Calculated properties

hexagonal Na2AuSn3 (space group P6_3/mmc), crystal structure from r2SCAN by DFT-PBEsol -> average Fermi velocity 4.91 ×10⁵ m/s
tetragonal CaNiGeH (space group P4/nmm), crystal structure from r2SCAN by DFT-r2SCAN -> average Fermi velocity 5.90 ×10⁵ m/s
tetragonal NiGa5 (space group I4/mcm), crystal structure from r2SCAN by LAK -> average Fermi velocity 9.11 ×10⁵ m/s
tetragonal ZrNiP2 (space group P4/nmm), crystal structure from r2SCAN by DFT-PBEsol -> average Fermi velocity 6.10 ×10⁵ m/s